First-principles data

| Formula | Space group | System | Method | Result |
|---|---|---|---|---|
| cubic Ac1 Pt3 S4 | Pm-3n, cubic | - | r2SCAN+rVV10 | magnetization M 0.00 μ_B/atom |
| BaZnF4 | Cmc21 | - | r2SCAN meta-GGA | weighted surface energy of the Wulff shape 0.51 J/m^2; percentage area of the main crystallographic form in the equilibrium habit 43 %; ECS flatness 1.43; elongation ratio of the Wulff shape 1.33; formation energy of a 5-nanometer particle -3.342 eV/atom |
| cubic Cs2 Se3 Sn2 | I2_13, cubic | - | HSE06 hybrid DFT | calculated smallest direct gap 1.43 eV |
| GaAs–GaP alloy (15% GaP) doped with Be to 10^19.3 cm⁻³, grown at 1000 °C, anion share 0.6 and a hydrogen partial pressure of 10^−1 bar, with a post-growth anneal at 550 °C | - | - | r2SCAN | log10 of the p-type carrier density in 1/cm³ 19.30; supersaturation of the dopant -0.844 eV |
| cubic Ac1 Pt1 Sb1 | F-43m, cubic | (100)-oriented surface | r2SCAN meta-GGA | specific surface energy 0.65 J/m^2 |
| hexagonal Al3 C6 Zr4 | P-6m2, hexagonal | - | r2SCAN meta-GGA | density 5.31 g/cm3; energy relative to the most stable decomposition products 107 meV per atom; cohesive energy Ec 6.73 eV/atom; D(EF) 0.17 per eV per atom |
| WOsSiB | Cmcm | - | r2SCAN meta-GGA | heat of formation -0.21 eV/atom |
| tetragonal Ni2 P2 Rb1 | I4/mmm, tetragonal | (001)-oriented surface, alternative termination, non-spin-polarized | DFT (PBE) | specific surface energy 0.46 J/m^2 |